First-principles data

According to DFT-r2SCAN, Ag2TiI6O18 (space group R-3) has a vibrational Helmholtz free energy at 50 K of 60 meV atom⁻¹, a vibrational Helmholtz free energy at 100 K of 57 meV atom⁻¹, a vibrational Helmholtz free energy at 200 K of 43 meV atom⁻¹, a vibrational Helmholtz free energy at 298 K of 21 meV atom⁻¹, a vibrational Helmholtz free energy at 600 K of -84 meV atom⁻¹ and a vibrational Helmholtz free energy at 1000 K of -278 meV atom⁻¹.

According to DFT-r2SCAN, SrMg2Ga2N4 (space group Cm) has a vibrational Helmholtz free energy at 50 K of 67 meV atom⁻¹, a vibrational Helmholtz free energy at 100 K of 66 meV atom⁻¹, a vibrational Helmholtz free energy at 200 K of 57 meV atom⁻¹, a vibrational Helmholtz free energy at 298 K of 42 meV atom⁻¹, a vibrational Helmholtz free energy at 600 K of -43 meV atom⁻¹ and a vibrational Helmholtz free energy at 1000 K of -209 meV atom⁻¹.

According to DFT-r2SCAN, AgBiOTe (space group P4/nmm) has a vibrational Helmholtz free energy at 50 K of 24 meV atom⁻¹, a vibrational Helmholtz free energy at 100 K of 17 meV atom⁻¹, a vibrational Helmholtz free energy at 200 K of -11 meV atom⁻¹, a vibrational Helmholtz free energy at 298 K of -50 meV atom⁻¹, a vibrational Helmholtz free energy at 600 K of -212 meV atom⁻¹ and a vibrational Helmholtz free energy at 1000 K of -486 meV atom⁻¹.

At the DFT-r2SCAN level, alpha-MnAs (space group P6_3/mmc) shows a vibrational Helmholtz free energy at 50 K of 30 meV atom⁻¹, a vibrational Helmholtz free energy at 100 K of 26 meV atom⁻¹, a vibrational Helmholtz free energy at 200 K of 8 meV atom⁻¹, a vibrational Helmholtz free energy at 298 K of -22 meV atom⁻¹, a vibrational Helmholtz free energy at 600 K of -156 meV atom⁻¹ and a vibrational Helmholtz free energy at 1000 K of -393 meV atom⁻¹.

According to r2SCAN+U, SrVMoO6 (space group P1) has a vibrational Helmholtz free energy at 50 K of 68 meV atom⁻¹, a vibrational Helmholtz free energy at 100 K of 66 meV atom⁻¹, a vibrational Helmholtz free energy at 200 K of 56 meV atom⁻¹, a vibrational Helmholtz free energy at 298 K of 38 meV atom⁻¹, a vibrational Helmholtz free energy at 600 K of -51 meV atom⁻¹ and a vibrational Helmholtz free energy at 1000 K of -224 meV atom⁻¹.

At the DFT-r2SCAN level, cubic perovskite RbMgF3 (space group Pm-3m) shows a vibrational Helmholtz free energy at 50 K of 46 meV atom⁻¹, a vibrational Helmholtz free energy at 100 K of 45 meV atom⁻¹, a vibrational Helmholtz free energy at 200 K of 33 meV atom⁻¹, a vibrational Helmholtz free energy at 298 K of 11 meV atom⁻¹, a vibrational Helmholtz free energy at 600 K of -94 meV atom⁻¹ and a vibrational Helmholtz free energy at 1000 K of -291 meV atom⁻¹.

At the DFT-r2SCAN level, Zr3Pd3Sb4 (space group I-43d) shows a vibrational Helmholtz free energy at 50 K of 24 meV atom⁻¹, a vibrational Helmholtz free energy at 100 K of 19 meV atom⁻¹, a vibrational Helmholtz free energy at 200 K of -3 meV atom⁻¹, a vibrational Helmholtz free energy at 298 K of -38 meV atom⁻¹, a vibrational Helmholtz free energy at 600 K of -187 meV atom⁻¹ and a vibrational Helmholtz free energy at 1000 K of -444 meV atom⁻¹.

At the DFT-r2SCAN level, Sc5As4Te (space group Immm) shows a vibrational Helmholtz free energy at 50 K of 32 meV atom⁻¹, a vibrational Helmholtz free energy at 100 K of 29 meV atom⁻¹, a vibrational Helmholtz free energy at 200 K of 13 meV atom⁻¹, a vibrational Helmholtz free energy at 298 K of -15 meV atom⁻¹, a vibrational Helmholtz free energy at 600 K of -143 meV atom⁻¹ and a vibrational Helmholtz free energy at 1000 K of -371 meV atom⁻¹.

According to DFT-r2SCAN, Li3SmSb2 (space group P-3m1) has a vibrational Helmholtz free energy at 50 K of 36 meV atom⁻¹, a vibrational Helmholtz free energy at 100 K of 33 meV atom⁻¹, a vibrational Helmholtz free energy at 200 K of 14 meV atom⁻¹, a vibrational Helmholtz free energy at 298 K of -14 meV atom⁻¹, a vibrational Helmholtz free energy at 600 K of -143 meV atom⁻¹ and a vibrational Helmholtz free energy at 1000 K of -373 meV atom⁻¹.

According to DFT-r2SCAN, ordered Cs0.5K0.5C2N3 (space group C2/c) has a vibrational Helmholtz free energy at 50 K of 104 meV atom⁻¹, a vibrational Helmholtz free energy at 100 K of 100 meV atom⁻¹, a vibrational Helmholtz free energy at 200 K of 83 meV atom⁻¹, a vibrational Helmholtz free energy at 298 K of 59 meV atom⁻¹, a vibrational Helmholtz free energy at 600 K of -47 meV atom⁻¹ and a vibrational Helmholtz free energy at 1000 K of -236 meV atom⁻¹.

According to DFT-r2SCAN, TlSrVO4 (space group P2_12_12_1) has a vibrational Helmholtz free energy at 50 K of 56 meV atom⁻¹, a vibrational Helmholtz free energy at 100 K of 53 meV atom⁻¹, a vibrational Helmholtz free energy at 200 K of 36 meV atom⁻¹, a vibrational Helmholtz free energy at 298 K of 11 meV atom⁻¹, a vibrational Helmholtz free energy at 600 K of -103 meV atom⁻¹ and a vibrational Helmholtz free energy at 1000 K of -310 meV atom⁻¹.

According to DFT-r2SCAN, Hf2TlC MAX phase has a vibrational Helmholtz free energy at 50 K of 43 meV atom⁻¹, a vibrational Helmholtz free energy at 100 K of 39 meV atom⁻¹, a vibrational Helmholtz free energy at 200 K of 20 meV atom⁻¹, a vibrational Helmholtz free energy at 298 K of -9 meV atom⁻¹, a vibrational Helmholtz free energy at 600 K of -137 meV atom⁻¹ and a vibrational Helmholtz free energy at 1000 K of -364 meV atom⁻¹.

According to DFT-r2SCAN, La3NiAlS7 (space group P63) has a vibrational Helmholtz free energy at 50 K of 37 meV atom⁻¹, a vibrational Helmholtz free energy at 100 K of 33 meV atom⁻¹, a vibrational Helmholtz free energy at 200 K of 16 meV atom⁻¹, a vibrational Helmholtz free energy at 298 K of -11 meV atom⁻¹, a vibrational Helmholtz free energy at 600 K of -136 meV atom⁻¹ and a vibrational Helmholtz free energy at 1000 K of -360 meV atom⁻¹.

According to r2SCAN+rVV10, ordered Hg0.25Zn0.75Se (space group Pmn2_1) has a vibrational Helmholtz free energy at 50 K of 25 meV atom⁻¹, a vibrational Helmholtz free energy at 100 K of 19 meV atom⁻¹, a vibrational Helmholtz free energy at 200 K of -5 meV atom⁻¹, a vibrational Helmholtz free energy at 298 K of -41 meV atom⁻¹, a vibrational Helmholtz free energy at 600 K of -194 meV atom⁻¹ and a vibrational Helmholtz free energy at 1000 K of -456 meV atom⁻¹.

At the r2SCAN+rVV10 level, BaMnS2 (space group Cmcm) shows a vibrational Helmholtz free energy at 50 K of 31 meV atom⁻¹, a vibrational Helmholtz free energy at 100 K of 26 meV atom⁻¹, a vibrational Helmholtz free energy at 200 K of 6 meV atom⁻¹, a vibrational Helmholtz free energy at 298 K of -25 meV atom⁻¹, a vibrational Helmholtz free energy at 600 K of -164 meV atom⁻¹ and a vibrational Helmholtz free energy at 1000 K of -407 meV atom⁻¹.

At the DFT-r2SCAN level, LBO (LiB3O5) (space group Pna21) shows a vibrational Helmholtz free energy at 50 K of 124 meV atom⁻¹, a vibrational Helmholtz free energy at 100 K of 124 meV atom⁻¹, a vibrational Helmholtz free energy at 200 K of 119 meV atom⁻¹, a vibrational Helmholtz free energy at 298 K of 111 meV atom⁻¹, a vibrational Helmholtz free energy at 600 K of 59 meV atom⁻¹ and a vibrational Helmholtz free energy at 1000 K of -56 meV atom⁻¹.